Computed values

## Bi5Sr (Cmmm, No. 65)
r2SCAN+rVV10 results
nearest-neighbour Bi–Bi distance: 3.35 angstrom
closest Sr–Bi contact distance: 3.41 angstrom

## Pt6MnSc5 (Immm, No. 71)
r2SCAN results
average net Bader charge per Sc atom: 1.69 e
average net Bader charge per Mn atom: 0.91 e
average net Bader charge per Pt atom: -1.56 e

## Cu3Pt2 (C2/m, No. 12)
r2SCAN results
44 component of the elastic stiffness tensor in Voigt notation: 82.1 GPa
55 component of the elastic stiffness tensor in Voigt notation: 47.5 GPa
66 component of the elastic stiffness tensor in Voigt notation: 75.4 GPa
15 component of the elastic stiffness tensor in Voigt notation: 30.7 GPa
25 component of the elastic stiffness tensor in Voigt notation: -0.2 GPa
35 component of the elastic stiffness tensor in Voigt notation: -17.9 GPa

## bct Rh4ErB4
r2SCAN results
EFG Vzz (Rh): -1.26 ×10²¹ V/m²
(Vxx − Vyy)/Vzz at the Rh site: 0.81
EFG Vzz (B): -0.53 ×10²¹ V/m²
(Vxx − Vyy)/Vzz at the B site: 0.42
unsigned quadrupole coupling constant (QCC) of B: 0.515 MHz
highest B NQR frequency: 0.265 MHz

## Al4CoFe2 (I4/mmm, No. 139)
r2SCAN results
11 component of the elastic stiffness tensor in Voigt notation: 160 GPa
12 component of the elastic stiffness tensor in Voigt notation: 87.1 GPa
13 component of the elastic stiffness tensor in Voigt notation: 73.9 GPa
33 component of the elastic stiffness tensor in Voigt notation: 239 GPa
44 component of the elastic stiffness tensor in Voigt notation: 101 GPa
66 component of the elastic stiffness tensor in Voigt notation: 125 GPa

## AlMnTa (R-3m, No. 166)
r2SCAN results
Ta 5d electron count per atom (filled states): 4.1
normalized first moment of the occupied Ta 5d projected density of states about EF: -2.15 eV
Mn 3d electron count per atom (filled states): 5.7
normalized first moment of the occupied Mn 3d projected density of states about EF: -2.70 eV
Al 3p electron count per atom (filled states): 2.4
normalized first moment of the occupied Al 3p projected density of states about EF: -4.01 eV

## InZn8Y3 (R3m, No. 160)
r2SCAN results
nearest-neighbour Zn–Zn distance: 2.65 angstrom
closest Y–Zn contact distance: 3.08 angstrom
closest Zn–In contact distance: 3.11 angstrom

## IrB3 (P6_3/mmc, No. 194), 193Ir Mössbauer spectroscopy
r2SCAN results
chemical isomer shift of Ir relative to iridium metal: -1.28 mm/s

## UAc2CeO8 (P2/m, No. 10)
HSE06 results
theoretical Eg^dir: 3.33 eV
theoretical electronic band gap Eg with SOC included: 2.96 eV
theoretical smallest same-k valence-to-conduction gap with SOC: 3.14 eV

## CsK(ClO4)2 (R-3m)
r2SCAN results
E_form: -0.74 eV per atom

## Ba2Sc3Sn4 (P21/c)
r2SCAN results
E_form: -0.71 eV per atom

## PdCa4O6 (R-3c, No. 167)
r2SCAN results
EFG Vzz (O): 11.9 ×10²¹ V/m²
(Vxx − Vyy)/Vzz at the O site: 0.15
unsigned quadrupole coupling constant (QCC) of O: 7.39 MHz
highest O NQR frequency: 2.21 MHz

## SnUTl2Te4 (P2/m, No. 10)
r2SCAN+rVV10 results
centroid of the occupied Te 5p PDOS (E_VBM = 0): -2.36 eV

## CsBrO4 (I4_1/amd, No. 141)
HSE06 results
theoretical Eg^dir: 5.61 eV
theoretical electronic band gap Eg with SOC included: 5.62 eV

## Ca5P4 (Cmce, No. 64)
r2SCAN results
E_form: -1.33 eV per atom

## La4P2SeCl (P2/m, No. 10)
r2SCAN+rVV10 results
width of the hyperbolic region: 0.00 eV
average interband ε₂ between 800 and 2500 nm: 12

## CrBiGeO5 (P-1, No. 2)
r2SCAN+U results
unsigned quadrupole coupling constant (QCC) of Ge: 22.6 MHz
highest Ge NQR frequency: 3.73 MHz

## Zn9Sc2La (R-3m, No. 166)
r2SCAN results
CIELAB lightness: 78
CIELAB a*: 3
b*: 3
C* (CIELAB color): 4

## Al8Fe5 (I-43m, No. 217)
r2SCAN results
D(EF): 0.39 per eV per atom

## YAsSe (P4/nmm)
r2SCAN results
mean atomic volume: 22.3 Å³/atom

## Mn3FeGe2 (Ibam)
r2SCAN results
modulus of elasticity in shear: 30.0 GPa
Young's modulus: 81.3 GPa
Poisson ratio (ν): 0.36
ρ: 6.95 g cm⁻³
bulk modulus of elasticity: 93.2 GPa
universal elastic anisotropy index: 9.1

## NpSc3Cs3S8 (R-3m, No. 166)
r2SCAN+rVV10 results
Np-projected spin moment magnitude from a calculation with spin-orbit coupling: 2.76 μB

## MgPd2Al5 (Immm)
r2SCAN results
width of the hyperbolic region: 0.00 eV
average interband ε₂ between 800 and 2500 nm: 43

## ScCo5Ga7 (Imm2)
r2SCAN results
modulus of elasticity in shear: 73.4 GPa
Young's modulus: 187 GPa
Poisson ratio (ν): 0.27
ρ: 7.80 g cm⁻³
bulk modulus of elasticity: 135 GPa
universal elastic anisotropy index: 0.08

## RbCs4H5 (R-3m, No. 166)
r2SCAN+rVV10 results
11 component of the elastic stiffness tensor in Voigt notation: 19.8 GPa
12 component of the elastic stiffness tensor in Voigt notation: 5.1 GPa
13 component of the elastic stiffness tensor in Voigt notation: 7.8 GPa
33 component of the elastic stiffness tensor in Voigt notation: 17.4 GPa
44 component of the elastic stiffness tensor in Voigt notation: 10.7 GPa
14 component of the elastic stiffness tensor in Voigt notation: 4.2 GPa

## V4Ru5Cu (P4/mmm)
r2SCAN results
average net Bader charge per V atom: 1.15 e
average net Bader charge per Ru atom: -0.91 e
average net Bader charge per Cu atom: -0.03 e

## CaPd6Pt6 (Immm)
r2SCAN results
Fermi-level density of states g(EF) in the presence of SOC: 1.01 per eV per atom

## Mg4Cu2Zn (R-3m)
r2SCAN results
unscreened free-carrier plasma energy ħω_p: 6.81 eV
minimum unscreened ħω_p over polarizations: 6.35 eV
lowest plasmon energy ħω_pl: 11.54 eV
−ε1/ε2 at 633 nm: 0.55
total solar absorptance of an opaque surface: 21 %
daylight transmission at 10 nm thickness: 17 %

## SnAu2Ba (R-3m, No. 166)
r2SCAN results
Fermi-level density of states g(EF) in the presence of SOC: 0.37 per eV per atom

## Zn6RuLa2 (C2/m, No. 12)
r2SCAN results
unsigned quadrupole coupling constant (QCC) of Ru: 62.1 MHz
highest Ru NQR frequency: 18.6 MHz

## Y5Br8 (C2/m, No. 12)
r2SCAN+rVV10 results
mean Bader atomic volume of yttrium: 19.7 Å³
mean Bader atomic volume of bromine: 37.4 Å³

## Ga3Y7N2 (Cmmm, No. 65)
r2SCAN results
N 2p electron count per atom (filled states): 4.1
normalized first moment of the occupied N 2p projected density of states about EF: -3.99 eV